Simulation summary

Formula; Method; Remark; log10 of the effective first-order rate constant in s⁻¹ for 100 Pa of coreactant at 200 °C; log10 of the effective first-order rate constant in s⁻¹ for 100 Pa of coreactant at 300 °C; log10 of the effective first-order rate constant in s⁻¹ for 100 Pa of coreactant at 400 °C
gas-phase reaction InCp + H2O → In(OH) + CpH; transition-state theory on PBE0-D3(BJ); "not checked against measurements; the saddle lies below the separated products; the barrier from the reactants' complex may be much higher"; -3.0; -1.9; -1.1
gas-phase reaction Ti(NEt2)4 + HF → TiF(NEt2)3 + HNEt2; transition-state theory on PBE0-D3(BJ); "not checked against measurements; the reactants first form a complex; the barrier from the reactants' complex may be much higher"; 6.1; 5.3; 4.8